When SrFeScO<sub>4</sub> (Pmn2<sub>1</sub>) is calculated with r2SCAN+U+rVV10, the net magnetic moment μ is 0.0 μB/atom.